First-principles data

[mBJ] CaMgK2I6 (Pm): calculated minimum direct band gap = 4.007 eV